Computed values

At the DFT-r2SCAN level, Ba2 Bi1 Pd6 (space group C2/m, no. 12) shows a plasma frequency of 3.44 eV, a rms Fermi velocity of 4.14 ×10⁵ m/s, a resistivity times mean free path of 19.0 ×10⁻¹⁶ Ω m², a lowest plasma frequency of 2.83 eV, a highest plasma frequency of 4.40 eV and a resistivity times mean free path along best axis of 12.3 ×10⁻¹⁶ Ω m².
According to DFT-r2SCAN, MgPtP (space group Pmc21) has a plasma frequency of 2.60 eV, a rms Fermi velocity of 5.16 ×10⁵ m/s, a resistivity times mean free path of 39.8 ×10⁻¹⁶ Ω m², a lowest plasma frequency of 1.64 eV, a highest plasma frequency of 3.72 eV and a resistivity times mean free path along best axis of 20.6 ×10⁻¹⁶ Ω m².
At the DFT-r2SCAN level, Cr1 Cu1 S4 Ti1 (space group Ima2, no. 46) shows a plasma frequency of 0.30 eV, a rms Fermi velocity of 1.81 ×10⁵ m/s, a lowest plasma frequency of 0.20 eV, a highest plasma frequency of 0.39 eV and a resistivity times mean free path along best axis of 648 ×10⁻¹⁶ Ω m².
At the DFT-r2SCAN level, N6 Np1 Sc5 (space group C2/m, no. 12) shows a plasma frequency of 2.85 eV, a rms Fermi velocity of 4.60 ×10⁵ m/s, a resistivity times mean free path of 28.6 ×10⁻¹⁶ Ω m², a lowest plasma frequency of 2.48 eV, a highest plasma frequency of 3.08 eV and a resistivity times mean free path along best axis of 24.6 ×10⁻¹⁶ Ω m².
According to r²SCAN+rVV10, Se1 Si3 Te3 Y8 (space group R-3m, no. 166) has a plasma frequency of 2.34 eV, a rms Fermi velocity of 3.93 ×10⁵ m/s, a resistivity times mean free path of 38.6 ×10⁻¹⁶ Ω m², a lowest plasma frequency of 2.01 eV, a highest plasma frequency of 2.49 eV and a resistivity times mean free path along best axis of 34.5 ×10⁻¹⁶ Ω m².
At the DFT-r2SCAN level, Ag2 Al4 Ba1 (space group Cmmm, no. 65) shows a plasma frequency of 6.08 eV, a rms Fermi velocity of 9.11 ×10⁵ m/s, a resistivity times mean free path of 12.9 ×10⁻¹⁶ Ω m², a lowest plasma frequency of 3.73 eV, a highest plasma frequency of 6.99 eV and a resistivity times mean free path along best axis of 10.0 ×10⁻¹⁶ Ω m².
According to r²SCAN+rVV10, CaZrBi2 (space group R-3m) has a plasma frequency of 2.57 eV, a rms Fermi velocity of 5.96 ×10⁵ m/s, a resistivity times mean free path of 45.8 ×10⁻¹⁶ Ω m², a lowest plasma frequency of 2.05 eV, a highest plasma frequency of 2.79 eV and a resistivity times mean free path along best axis of 39.3 ×10⁻¹⁶ Ω m².
According to r²SCAN+rVV10, Ca3PdBi3 (space group C2/m) has a plasma frequency of 2.67 eV, a rms Fermi velocity of 4.65 ×10⁵ m/s, a resistivity times mean free path of 33.9 ×10⁻¹⁶ Ω m², a lowest plasma frequency of 1.55 eV, a highest plasma frequency of 3.19 eV and a resistivity times mean free path along best axis of 24.7 ×10⁻¹⁶ Ω m².